{"compound": "trigonal CaY2Te3", "space_group": "P-3m1", "system": "(11-20) slab, t_film = 6.5 Å", "method": "HSE06", "density of electronic states g(E) within roughly 0.2 eV on either side of the Fermi level [states/eV per atom]": 0.369}
{"compound": "tetragonal Ti2Bi", "space_group": "I4/mmm", "system": "(100) slab, t_film = 6.1 Å", "method": "BEEF-vdW", "density of electronic states g(E) within roughly 0.2 eV on either side of the Fermi level [states/eV per atom]": 1.696}
{"compound": "Hf4VC5", "space_group": "I4/mmm", "method": "rev-vdW-DF2", "density of electronic states g(E) within roughly 0.2 eV on either side of the Fermi level [states/eV per atom]": 0.298}
{"compound": "monoclinic Co2Pt2Ni5", "space_group": "C2/m", "system": "(100) slab, t_film = 10.2 Å", "method": "PBEsol", "density of electronic states g(E) within roughly 0.2 eV on either side of the Fermi level [states/eV per atom]": 1.346, "spin polarization near the Fermi level [%]": -69.55, "highest spin magnetic moment among all atomic sites [μB]": 1.962}
{"compound": "NiSn", "system": "thin film exposing the (11-20) face, about 14 Å thick, with aluminum in place of the outermost tin", "method": "HSE06", "remark": "doubtful", "density of electronic states g(E) within roughly 0.2 eV on either side of the Fermi level [states/eV per atom]": 0.307}
{"compound": "monoclinic Au5Cu4Ga2", "space_group": "C2/m", "system": "(001) slab, t_film = 9.6 Å", "method": "optB88-vdW", "density of electronic states g(E) within roughly 0.2 eV on either side of the Fermi level [states/eV per atom]": 0.329}
{"compound": "orthorhombic TaPt2", "space_group": "Cmcm", "method": "r2SCAN", "density of electronic states g(E) within roughly 0.2 eV on either side of the Fermi level [states/eV per atom]": 0.352}
{"compound": "monoclinic RhPt8Pd2", "space_group": "C2/m", "system": "(100) slab, t_film = 6.8 Å", "method": "r2SCAN", "density of electronic states g(E) within roughly 0.2 eV on either side of the Fermi level [states/eV per atom]": 1.569}
{"compound": "hexagonal Au2Sb", "space_group": "P6_3/mmc", "system": "(0001) slab, t_film = 4.3 Å", "method": "r2SCAN", "remark": "doubtful", "density of electronic states g(E) within roughly 0.2 eV on either side of the Fermi level [states/eV per atom]": 0.615}
{"compound": "monoclinic Ba3Pd2Ge4", "space_group": "C2/m", "system": "(110) slab, t_film = 11.9 Å", "method": "HSE06", "density of electronic states g(E) within roughly 0.2 eV on either side of the Fermi level [states/eV per atom]": 0.497}
{"compound": "hexagonal TiRuP", "space_group": "P-62m", "method": "HSE06", "density of electronic states g(E) within roughly 0.2 eV on either side of the Fermi level [states/eV per atom]": 0.466}
{"compound": "cubic Li2NiIn", "space_group": "F-43m", "system": "(110) slab, t_film = 10.8 Å", "method": "PBEsol", "density of electronic states g(E) within roughly 0.2 eV on either side of the Fermi level [states/eV per atom]": 0.473}